1. a-C:H (36 at.% H, C96H54), reaction C=C + HCl → C(Cl)-CH of one molecule with one C=C bond, at one 1.37 Å bond picked for a low product, with the attacked C bonded to 1 H and 2 C, and the double bond's other C to 3 C at angles of 108° and 127° to the bond, in the product: r2SCAN+rVV10 (remark: the glass is a bond-switching model) distance from the attacked C to the double bond's other C 1.62 Å, distance from the attacked C to the molecule's Cl 1.82 Å, distance from the molecule's Cl to the transferred H 3.46 Å, distance from the double bond's other C to the transferred H 1.06 Å